Computed values

Si: the Si(001) surface with 1 As, 2 B and 2 H added, structure 65bef8 / PBEsol / E − E_start -0.84 eV
HfO2: polar orthorhombic HfO2 with 4 C and 1 N added, and 3 O removed, in charge state +1, structure dc08b4 / PBEsol / E − E_start 0.00 eV
SiC: 4H-SiC with 3 C, 1 P and 1 H added, and 1 Si removed, in charge state +1, structure 0aa3bc / DFT-r2SCAN / E − E_start -0.85 eV
AlN: AlN with 3 N, 1 Sc and 1 Si added, and 2 Al removed, in charge state +1, structure 759b6d / PBEsol / E − E_start 0.42 eV
Al2O3: α-Al2O3 with 1 F and 2 O added, in charge state −1, structure ab111d / PBEsol / E − E_start 0.00 eV
SiO2: α-quartz with 2 B and 3 O added, in charge state −2, structure 564f77 / PBEsol / E − E_start -1.22 eV
MoS2: monolayer MoS2 with 1 C added and 2 S removed, structure 015127 / DFT-r2SCAN / E − E_start -1.17 eV